First-principles data

Mo2RuAl5 (space group P4/mmm), neutral Ru vacancy, 32-atom cell
functional: vdW-DF-cx
DOS near E_F (about ±0.4 eV): 0.662 states/eV per atom

Y8SiAs4S3 (space group No. 166)
functional: WC
DOS near E_F (about ±0.4 eV): 0.245 states/eV per atom